## Bi(0001) on Mo-ended MoC(0001) (tungsten carbide structure)
r2SCAN+rVV10 results
work of separation: 1.49 J/m²
contact angle: 0 degrees
spacing: 2.58 Å

## Fm-3m LaTe(100) on I41/amd YVO4(110)
r2SCAN+rVV10 results
remark: this method failed a lab check: work of separation
work of separation: 1.10 J/m²

## CdS (10-10) [P63mc] on top of SnSe (100) [Pnma]
r2SCAN+rVV10 results
work of separation: 0.423 J/m²
shortest distance across: 2.76 Å
interface dipole: 0.712 eV

## SiC (100) [F-43m]/CdS (10-10) [P63mc] heterostructure
r2SCAN+rVV10 with HSE06 band edges results
valence offset (film less substrate): 0.240 eV
conduction offset (film less substrate): 0.273 eV

## I41/amd Zr9S2(001) on C2/m TaAs2(20-1)
r2SCAN+rVV10 results
work of separation: 3.50 J/m²
shortest distance across: 2.56 Å
contact potential: -1.51 eV

## Th3Sb4 (110) [I-43d] on top of BeS (110) [F-43m]
r2SCAN+rVV10 results
work of separation: 0.790 J/m²
shortest distance across: 2.40 Å
interface dipole: 0.0402 eV

## Nb (110) [Im-3m] on top of YTaO4 (010) [P2/c]
r2SCAN+rVV10 results
remark: this method failed a lab check: work of separation
work of separation: 1.66 J/m²

## film of V on BP (001)
r2SCAN with HSE06 band edges results
remark: this method failed a lab check: a barrier's change between two contacts on one III–V crystal; this method failed a lab check: a barrier's change between two nitrides or other such compounds on Si or Ge
electron barrier: 0.831 eV
hole barrier: 1.12 eV

## AgCl (100) [Fm-3m]/SnF4 (001) [I4/mmm] heterostructure
r2SCAN+rVV10 with HSE06 band edges results
valence offset (film less substrate): 4.77 eV
conduction offset (film less substrate): 1.58 eV

## CsAgO (110) [I4/m] on top of ZnSnSb2 (101) [I-42d]
r2SCAN+rVV10 results
work of separation: 0.571 J/m²
shortest distance across: 2.00 Å
interface dipole: -3.26 eV

## Ta4AlC3 (0001) [P63/mmc] on top of W (111) [Im-3m], coincidence cell 4
r2SCAN+rVV10 results
work of separation: 4.62 J/m²
shortest distance across: 2.55 Å
contact potential: 0.718 eV

## Hf2TiN2(130) (No. 71)
r2SCAN results
surface energy: 1.65 J/m²

## Mg4Te3Se (P-4m2)
HSE06 results
complexity factor of the electrons in HSE06: 0.9
electron mass in HSE06, in the lightest direction: 0.23 mₑ
electron mass in HSE06, in the heaviest direction: 0.24 mₑ
least vertical distance from the electrons' band to the next, near its edge, in HSE06: 0.65 eV
assured complexity factor of the electrons in HSE06: 0.9
assured density-of-states mass of the electrons in HSE06: 0.22 mₑ

## Sb on Si(111)
r2SCAN with HSE06 band edges results
electron barrier: 0.353 eV
hole barrier: 0.766 eV
expt.: Sb on Si: Schottky barrier for electrons 0.3 eV (100 to 200 K, n-type, polycrystalline contact, (111) and (100) faces, C-V), Schottky barrier for holes 0.73 eV (p-type, polycrystalline contact)

## V3Nb on a-HfSiO4
r2SCAN results
remark: a learned potential made the glass; this method failed a lab check: effective work function on HfO₂
effective work function: 4.13 eV

## MgS (100) [Fm-3m] on top of CuInSe2 (103) [I-42d]
r2SCAN+rVV10 results
work of separation: 0.357 J/m²
shortest distance across: 2.62 Å
interface dipole: -1.30 eV